Formula; Space group; Functional; Remark; Mixing enthalpy with respect to Fm-3m Rb2TeCl6 and Fm-3m Rb2TeBr6 [meV/atom]
Rb2TeBr5Cl; I4mm; r²SCAN; doubtful: the cell and its end members may not have kept one structure; 2.725